Calculated properties

AuPd2Ba5 (I4/mcm, tetragonal) was studied in DFT (r2SCAN), where its imaginary dielectric function ε_2 (interband only) at 0.5 eV equals 65, its imaginary dielectric function ε_2 (interband only) at 0.75 eV equals 37, its imaginary dielectric function ε_2 (interband only) at 1 eV equals 28, its imaginary dielectric function ε_2 (interband only) at 1.25 eV equals 20, its imaginary dielectric function ε_2 (interband only) at 1.5 eV equals 16 and its imaginary dielectric function ε_2 (interband only) at 2 eV equals 11.